bare W(110) surface, MoCl5 adsorbed on a full inhibitor layer of benzenethiol (bound by PhSH → C6H5S* + ½ H2; 2.0 per nm²), 1.48 nm² surface unit cell
functional: r2SCAN+rVV10
remark: the inhibitors move aside, over an unknown barrier
nearest-neighbor distance from the molecule's Cl to surface W: 2.49 Å
nearest-neighbor distance from the molecule's Mo to surface W: 2.51 Å
height of the precursor Mo atom above the topmost heavy atom of the undisturbed layer: 0.1 Å
sum of the Bader net atomic charges over the adsorbed molecule: -1.83 e